r2SCAN+rVV10 gives La2MnAl8 (space group P4/mmm) a net spin moment of 0.2 μ_B/atom.
SevenNet-l3i5 (machine-learned potential) gives Pt2As (space group P4/nmm) (remark: doubtful: it relaxed to a cell whose proportions differ from the given one's by over 8%) a ΔEf of -0.1 eV atom⁻¹.
PBEsol gives RhRuZn2 (space group Fm-3m) (remark: without LO-TO splitting) a highest phonon wavenumber at q = 0 (without LO–TO splitting) of 240 cm⁻¹.
PBEsol gives hexagonal lanthanum(III) oxide (space group P-3m1) (uniaxially strained by +3% along [11-20]) an energy difference ΔE with respect to the unstrained lattice of 3.956 meV atom⁻¹ and a uniaxial stress σ (positive in tension) of 2.740 GPa.
PBEsol predicts that Ni7Pt (space group Fm-3m) has a net spin moment of 0.6 μ_B/atom.
MS2 gives LaAlSc2O6 (space group P-3m1) (remark: doubtful: it includes the strain energy of another functional's geometry) a ΔEf of -3.1 eV atom⁻¹.
GFN1-xTB (tight binding) gives CuAu-ordered GaP0.5As0.5 an elastic stiffness c44 of 41.59 GPa, a νH of 0.273, a Vickers hardness HV from an empirical formula of 5.067 GPa, a polycrystalline P-wave velocity of 4.947 km s⁻¹, a polycrystalline transverse sound velocity of 2.763 km s⁻¹ and a Debye characteristic temperature from elastic data of 321.2 K.
PBE+D3(BJ) predicts that Mo3TiS5Se3 (space group P3m1) has a ΔEf of -0.9 eV atom⁻¹.